Computed values

amorphous InGaZnO4 (a-InGaZnO4), Ga atom (bonded to 4 O; 3.93 Å from the defect) at interstitial H (charge -1; as H on metal; nearest metals Zn at 1.7 Å, Zn at 1.7 Å, Ga at 2.8 Å, Zn at 3.4 Å and Ga at 3.5 Å) by HSE06 on r²SCAN geometries (remark: such values missed their lab check; a learned potential made the glass; usually not the lowest form at this charge; includes a lasting rearrangement of the glass) → quadrupole coupling C_Q of ⁷¹Ga -15.2 MHz
amorphous In-Ga oxide (In:Ga = 1:5), Ga atom (bonded to 5 O; 2.55 Å from the defect) at interstitial H (charge -1; as a hydroxyl; nearest metals Ga at 2.6 Å, Ga at 2.6 Å, Ga at 2.7 Å, Ga at 2.8 Å and Ga at 2.8 Å) by r2SCAN (remark: such values missed their lab check; a learned potential made the glass; metals trap two of the electrons, and in HSE06 such forms are almost never as stable as charge +1; includes a lasting rearrangement of the glass) → quadrupole coupling C_Q of ⁷¹Ga 11.3 MHz, field-gradient asymmetry η 0.81
amorphous oxide with a metal composition of In:Ga:Zn = 1:3:6, Ga atom (bonded to 4 O; 2.44 Å from the defect) at interstitial H (charge -1; as a hydroxyl; nearest metals Ga at 2.4 Å, Zn at 2.5 Å, Zn at 2.6 Å, Zn at 2.7 Å and Ga at 2.9 Å) by HSE06 on r²SCAN geometries (remark: such values missed their lab check; a learned potential made the glass; metals trap two of the electrons, and in HSE06 such forms are almost never as stable as charge +1; includes a lasting rearrangement of the glass) → quadrupole coupling C_Q of ⁷¹Ga 31.8 MHz
non-crystalline Ga-Zn oxide of metal composition Ga:Zn = 2:1, Ga atom (bonded to 4 O; 3.35 Å from the defect) at an O vacancy (charge 0; the missing O was bonded to 3 Ga; nearest metals Ga at 1.4 Å, Ga at 1.6 Å, Ga at 2.3 Å, Ga at 3.4 Å and Zn at 3.4 Å) by r2SCAN (remark: such values missed their lab check; a learned potential made the glass) → quadrupole coupling C_Q of ⁷¹Ga 18.0 MHz, field-gradient asymmetry η 0.89
non-crystalline Ga-Zn oxide of metal composition Ga:Zn = 1:5, Ga atom (bonded to 4 O at 1.78 to 1.88 Å), sample 1, generated by quenching, no defect introduced by HSE06 on r²SCAN geometries (remark: such values missed their lab check; a learned potential made the glass) → quadrupole coupling C_Q of ⁷¹Ga -21.3 MHz
amorphous In-Ga-Zn oxide (In:Ga:Zn = 2:1:2), Ga atom (bonded to 4 O; 3.36 Å from the defect) at interstitial H (charge -1; as H on metal; nearest metals Zn at 1.5 Å, Zn at 1.9 Å, Zn at 2.3 Å, In at 2.7 Å and Zn at 3.3 Å) by HSE06 on r²SCAN geometries (remark: such values missed their lab check; a learned potential made the glass; usually not the lowest form at this charge; includes a lasting rearrangement of the glass; the sign means little, as η is near 1) → quadrupole coupling C_Q of ⁷¹Ga -9.0 MHz
amorphous Ga2O3 (a-Ga2O3), Ga atom (bonded to 5 O; 3.54 Å from the defect) at an O vacancy holding two H (charge 0; as two H on metals; the missing O was bonded to 3 Ga; nearest metals Ga at 1.7 Å, Ga at 1.9 Å, Ga at 2.1 Å, Ga at 2.9 Å and Ga at 3.2 Å) by HSE06 on r²SCAN geometries (remark: such values missed their lab check; a learned potential made the glass) → quadrupole coupling C_Q of ⁷¹Ga -18.7 MHz
amorphous oxide with a metal composition of In:Ga:Zn = 5:1:3, Ga atom (bonded to 5 O; 3.51 Å from the defect) at an O vacancy holding one H (charge -1; as H on metal; the missing O was bonded to 1 Ga and 2 Zn; nearest metals In at 1.6 Å, In at 1.8 Å, Zn at 1.9 Å, Zn at 3.5 Å and In at 3.6 Å) by HSE06 on r²SCAN geometries (remark: such values missed their lab check; a learned potential made the glass; it may ionize in a larger cell; metals trap two of the electrons, and in HSE06 such forms are almost never as stable as charge +1) → quadrupole coupling C_Q of ⁷¹Ga -25.1 MHz
amorphous In-Ga-Zn oxide (In:Ga:Zn = 2:1:1), Ga atom (bonded to 6 O; 3.95 Å from the defect) at an O vacancy holding two H (charge 0; as two H on metals; the missing O was bonded to 1 In, 1 Ga and 2 Zn; nearest metals In at 1.9 Å, Ga at 2.0 Å, Zn at 2.1 Å, Zn at 2.2 Å and Zn at 3.6 Å) by r2SCAN (remark: such values missed their lab check; a learned potential made the glass) → quadrupole coupling C_Q of ⁷¹Ga -15.3 MHz, field-gradient asymmetry η 0.65
amorphous oxide with a metal composition of In:Ga:Zn = 10:1:1, Ga atom (with a share of the trapped electrons; neighbours O at 1.84, 1.89 and 1.92 Å; nearest metal In at 2.57 Å; 2.71 Å from the defect) at interstitial H (charge -1; as a hydroxyl; nearest metals In at 2.6 Å, Ga at 2.7 Å, In at 2.7 Å, In at 3.1 Å and Zn at 3.2 Å) by LAK on r²SCAN geometries (remark: such values missed their lab check; a learned potential made the glass; metals trap two of the electrons, and in HSE06 such forms are almost never as stable as charge +1; includes a lasting rearrangement of the glass) → quadrupole coupling C_Q of ⁷¹Ga -20.1 MHz, field-gradient asymmetry η 0.61
amorphous oxide with a metal composition of In:Ga:Zn = 1:1:2, Ga atom (bonded to 4 O; 3.22 Å from the defect) at an O vacancy (charge 0; the missing O was bonded to 2 Ga and 1 Zn; nearest metals Ga at 1.5 Å, Ga at 1.8 Å, Ga at 3.2 Å, Zn at 3.3 Å and Zn at 3.4 Å) by LAK on r²SCAN geometries (remark: such values missed their lab check; a learned potential made the glass; includes a lasting rearrangement of the glass; the sign means little, as η is near 1) → quadrupole coupling C_Q of ⁷¹Ga 14.3 MHz
amorphous Ga-Zn oxide (Ga:Zn = 1:1), Ga atom (bonded to 4 O; 3.55 Å from the defect) at an O vacancy (charge +2; the missing O was bonded to 1 Ga and 3 Zn; nearest metals Ga at 2.5 Å, Zn at 2.6 Å, Zn at 2.7 Å, Zn at 2.8 Å and Ga at 3.6 Å) by HSE06 on r²SCAN geometries (remark: such values missed their lab check; a learned potential made the glass; includes a lasting rearrangement of the glass) → quadrupole coupling C_Q of ⁷¹Ga 25.0 MHz
amorphous oxide with a metal composition of In:Ga:Zn = 1:3:2, Ga atom (neighbours O at 1.83, 1.86, 1.87 and 1.89 Å; nearest metal Ga at 3.09 Å; 2.32 Å from the defect) at interstitial H (charge +1; as a hydroxyl; nearest metals Ga at 2.3 Å, Zn at 2.4 Å, Ga at 3.3 Å, Zn at 3.3 Å and Zn at 3.4 Å) by r2SCAN (remark: such values missed their lab check; a learned potential made the glass; the sign means little, as η is near 1) → quadrupole coupling C_Q of ⁷¹Ga -14.1 MHz, field-gradient asymmetry η 0.95
amorphous oxide with a metal composition of In:Ga:Zn = 2:2:1, Ga atom (bonded to 5 O at 1.86 to 2.19 Å), sample 2, generated by quenching, no defect introduced by HSE06 on r²SCAN geometries (remark: such values missed their lab check; a learned potential made the glass; the sign means little, as η is near 1) → quadrupole coupling C_Q of ⁷¹Ga 16.1 MHz
amorphous In-Ga oxide (In:Ga = 1:2), Ga atom (bonded to 4 O; 3.15 Å from the defect) at interstitial H (charge -1; as H on metal; nearest metals Ga at 1.5 Å, In at 3.0 Å, In at 3.0 Å, Ga at 3.1 Å and Ga at 3.2 Å) by r2SCAN (remark: such values missed their lab check; a learned potential made the glass; usually not the lowest form at this charge) → quadrupole coupling C_Q of ⁷¹Ga -10.9 MHz, field-gradient asymmetry η 0.63
non-crystalline In-Ga oxide of metal composition In:Ga = 3:1, Ga atom (bonded to 5 O; 2.96 Å from the defect) at an O vacancy (charge 0; the missing O was bonded to 2 In and 1 Ga; nearest metals Ga at 1.6 Å, In at 2.0 Å, In at 2.2 Å, Ga at 3.0 Å and In at 3.5 Å) by r2SCAN (remark: such values missed their lab check; a learned potential made the glass) → quadrupole coupling C_Q of ⁷¹Ga 11.9 MHz, field-gradient asymmetry η 0.65
non-crystalline In-Ga oxide of metal composition In:Ga = 2:1, Ga atom (bonded to 4 O at 1.83 to 1.86 Å), sample 1, generated by quenching, no defect introduced by r²SCAN with semicore states (remark: such values missed their lab check; a learned potential made the glass) → quadrupole coupling C_Q of ⁷¹Ga 28.2 MHz
amorphous oxide with a metal composition of In:Ga:Zn = 4:2:3, Ga atom (bonded to 5 O; 3.74 Å from the defect) at an O vacancy holding one H (charge -1; as H on metal; the missing O was bonded to 3 In and 1 Zn; nearest metals In at 2.2 Å, In at 2.2 Å, Zn at 2.3 Å, In at 2.3 Å and Ga at 3.2 Å) by r2SCAN (remark: such values missed their lab check; a learned potential made the glass; it may ionize in a larger cell; metals trap two of the electrons, and in HSE06 such forms are almost never as stable as charge +1) → quadrupole coupling C_Q of ⁷¹Ga -7.9 MHz, field-gradient asymmetry η 0.64
amorphous oxide with a metal composition of In:Ga:Zn = 3:2:1, Ga atom (bonded to 4 O; 3.00 Å from the defect) at an O vacancy holding one H (charge -1; as H on metal; the missing O was bonded to 2 In and 2 Ga; nearest metals Ga at 2.0 Å, In at 2.1 Å, In at 2.2 Å, Ga at 2.2 Å and In at 3.5 Å) by HSE06 on r²SCAN geometries (remark: such values missed their lab check; a learned potential made the glass; metals trap two of the electrons, and in HSE06 such forms are almost never as stable as charge +1) → quadrupole coupling C_Q of ⁷¹Ga -15.1 MHz
amorphous In-Ga-Zn oxide (In:Ga:Zn = 1:2:1), Ga atom (bonded to 4 O; 3.89 Å from the defect) at an O vacancy holding one H (charge -1; as H on metal; the missing O was bonded to 3 Ga; nearest metals Ga at 1.4 Å, Zn at 2.0 Å, Ga at 2.3 Å, Zn at 3.0 Å and Ga at 3.2 Å) by r2SCAN (remark: such values missed their lab check; a learned potential made the glass; metals trap two of the electrons, and in HSE06 such forms are almost never as stable as charge +1; the sign means little, as η is near 1) → quadrupole coupling C_Q of ⁷¹Ga -15.3 MHz, field-gradient asymmetry η 0.99
amorphous oxide with a metal composition of In:Ga:Zn = 3:1:2, Ga atom (bonded to 5 O at 1.87 to 1.97 Å), sample 6, generated by quenching, no defect introduced by HSE06 on r²SCAN geometries (remark: such values missed their lab check; a learned potential made the glass) → quadrupole coupling C_Q of ⁷¹Ga 5.5 MHz
amorphous oxide with a metal composition of In:Ga:Zn = 1:4:1, Ga atom (bonded to 4 O at 1.84 to 1.88 Å), sample 1, generated by quenching, no defect introduced by LAK on r²SCAN geometries (remark: such values missed their lab check; a learned potential made the glass) → quadrupole coupling C_Q of ⁷¹Ga 8.4 MHz
non-crystalline In-Ga oxide of metal composition In:Ga = 1:1, Ga atom (bonded to 4 O; to 5 O without the defect; 2.44 Å from the defect) at interstitial H (charge -1; as a hydroxyl; nearest metals Ga at 2.4 Å, Ga at 2.4 Å, Ga at 2.6 Å, In at 2.9 Å and In at 3.1 Å) by r2SCAN (remark: such values missed their lab check; a learned potential made the glass; it may ionize in a larger cell; metals trap two of the electrons, and in HSE06 such forms are almost never as stable as charge +1; includes a lasting rearrangement of the glass) → quadrupole coupling C_Q of ⁷¹Ga 8.7 MHz, field-gradient asymmetry η 0.40